Calculated properties

Compound & Symmetry & Case & Functional & Remark & Electronic density of states near the Fermi level (within about 0.4 eV) [states/eV per atom] \\
\hline
PdAuAg4 & C2/m & neutral Ag vacancy (next to 7 Ag, 2 Au and 3 Pd), 36-atom cell & DFT (PBEsol) & - & 0.286 \\
B11 TiAg & P4/nmm & - & SOGGA & - & 0.582 \\
MgPt4Zn3 & I4/mmm & Cd substituting for Zn (next to 4 Mg and 8 Pt), 1 in 15 & r2SCAN+SOC & - & 0.224 \\
fcc iridium & - & - & DFT (LDA) & - & 0.949 \\
cubic TlPdF$_{3}$ & Pm$\bar{3}$m & neutral native F interstitial, 40-atom cell & OFR2 & - & 0.285 \\
alpha-diplatinum silicide & - & Rh incorporated on the Pt sublattice, 1 in 16 & DFT (PBEsol) & doubtful: the cell's symmetry or starting geometry may have kept it from a lower structure & 0.416 \\
tetragonal Hf$_{4}$CuZn$_{3}$ & P4/mmm & neutral Zn-site vacancy (site 1 of 2), 32-atom cell & DFT (PBEsol) & - & 0.829 \\
trigonal Hf$_{3}$ZrSe$_{4}$Te$_{4}$ & P3m1 & P incorporated on the Te sublattice (site 2 of 4), 1 in 12 & rev-vdW-DF2 & - & 0.260 \\
tetragonal ZrIrPtZn & I$\bar{4}$m2 & Nb incorporated on the Zr sublattice, 1 in 8 & DFT (PBEsol) & - & 0.327 \\
Ti & P6/mmm & Ni substituting for Ti (14-fold site), 1 in 36 & hybrid DFT (HSE06) & - & 0.639 \\
SrCuO2 & Cmcm & Al substituting for Cu, 1 in 8 & DFT (PBEsol) & - & 0.222 \\
MgLaZn2In & I-4m2 & - & rMS-RPBEl & - & 0.539 \\